With r2SCAN on HSE06 geometries, we obtain for a Hf–Si defect pair (HfAl–SiAl) in α-alumina (R-3c) (charge +1, spin 1/2, about C3 symmetry, nucleus: O with 1 Si at 1.68 Å and 3 Al at 1.91 to 2.10 Å, 1.68 Å from the atom with the most spin, mean of 3 alike) (remark: this charge is never the stable one; in a test radical the isotropic part was over 25% off the all-electron value) an a_iso(¹⁷O) of -28.2 MHz and a uniaxial hyperfine constant b of the oxygen-17 nucleus (A∥ = a + 2b) of -4.34 MHz. With HSE06, we obtain for Pd substituting for Ti (PdTi) in rutile titanium dioxide (P42/mnm) (charge +1, spin 1/2, about C1 symmetry, nucleus: O with 2 Ti at 1.93 to 1.97 Å and 1 Pd at 1.96 Å, 3.89 Å from the atom with the most spin) (remark: a lower, rearranged state exists) an a_iso(¹⁷O) of 2.62 MHz, a uniaxial hyperfine constant b of the oxygen-17 nucleus (A∥ = a + 2b) of -4.48 MHz, a ¹⁷O quadrupolar coupling constant CQ of -7.15 MHz, an EFG asymmetry (Vxx − Vyy)/Vzz of 0.42, a Voronoi atomic spin population ρ of 0.002 electrons and a p-orbital spin population in the atom's PAW sphere of 0.001 electrons. With r2SCAN on HSE06 geometries, we obtain for a W–H defect pair (W_Hf–H_i) in monoclinic hafnium oxide (charge -1, spin 1, about C1 symmetry, nucleus: O with 3 Hf at 2.07 to 2.16 Å and 1 W at 2.67 Å, 2.67 Å from the atom with the most spin) (remark: in a test radical the isotropic part was over 25% off the all-electron value) an a_iso(¹⁷O) of -22.0 MHz and a uniaxial hyperfine constant b of the oxygen-17 nucleus (A∥ = a + 2b) of -3.21 MHz. With DD-PBE0 on HSE06 geometries, we obtain for Ag on Zn's site next to Li on Zn's site in wurtzite ZnO (P63mc) (charge -1, spin 1/2, about Cs symmetry, nucleus: O with 2 Zn at 1.92 Å, 1 Ag at 2.02 Å and 1 Li at 2.09 Å, 2.02 Å from the atom with the most spin) an a_iso(¹⁷O) of -25.3 MHz, a uniaxial hyperfine constant b of the oxygen-17 nucleus (A∥ = a + 2b) of -41.9 MHz, a ¹⁷O quadrupolar coupling constant CQ of -4.75 MHz and a Voronoi atomic spin population ρ of 0.254 electrons.